Simulation summary

crystal	system	method	remark	removal energy (at the easiest site found, with any ligands taken from the surface) [eV]
silicon (111) surface, fully hydrogen-terminated with one H per top Si atom, after adsorbing 1.7 HF per nm²	removal of one surface atom as SiF2(g), 1.15 nm² surface cell	r2SCAN+rVV10	not checked against measurements; a rebuilt layer, which a real surface needn't reach; an upper bound	1.85